DFT results

With DFT (r2SCAN), we obtain for Ga$_{6}$AgCuSc$_{4}$ (No. 42) (remark: doubtful: the cell and its end members may not have kept one structure) an alloy formation enthalpy from the Pmm2 parent compounds Sc$_{2}$CuGa$_{3}$ and Sc$_{2}$AgGa$_{3}$ of 4.306 meV per atom.